DFT results

LDA run on Sb3AsSe3 (space group R3m), uniaxial strain ∥ [1-100]: -1.2% finished: strain energy per atom = 0.395 meV atom⁻¹, uniaxial stress (+ tensile, − compressive) = -0.324 GPa
PET-MAD-S 1.6 (machine-learned potential) run on Pt2GeSi (space group Pmn21), +3% biaxial strain in the (001) plane, other dimensions held finished: strain energy per atom = 27.09 meV atom⁻¹, mean in-plane normal stress in the tension-positive convention = 8.480 GPa
PBE run on Li4Cl3Br (space group C2/m), +2.4% biaxial strain in the (010) plane finished: strain energy per atom = 4.356 meV atom⁻¹, mean in-plane normal stress in the tension-positive convention = 1.535 GPa
rigid-ion Morse (force field) run on GeSi2O6 (space group C222), under uniaxial strain of +3% in the [001] direction, other dimensions fixed finished: strain energy per atom = 7.395 meV atom⁻¹, uniaxial stress (+ tensile, − compressive) = 5.277 GPa
r²SCAN+rVV10 run on ordered W0.5Mo0.5S2 (space group P-6m2), +2.25% equibiaxial strain in (0001) finished: strain energy per atom = 16.29 meV atom⁻¹, mean in-plane normal stress in the tension-positive convention = 6.277 GPa
PET-OMAD-S (machine-learned potential) run on dyscrasite (Ag3Sb) (space group Pmm2), +0.5% equibiaxial strain in (001) finished: strain energy per atom = 0.226 meV atom⁻¹, mean in-plane normal stress in the tension-positive convention = 0.382 GPa
PET-OMat-S (machine-learned potential) run on MoTaZr2C4 (space group C2/m), (100) biaxial strain, ε∥ = +3%, ε⊥ = 0 finished: strain energy per atom = 39.73 meV atom⁻¹, mean in-plane normal stress in the tension-positive convention = 17.00 GPa
PET-OMAD-S (machine-learned potential) run on Al11Ta2Ti3 (space group P4mm), uniaxial strain ∥ [100]: +2.4% finished: strain energy per atom = 3.802 meV atom⁻¹, uniaxial stress (+ tensile, − compressive) = 3.211 GPa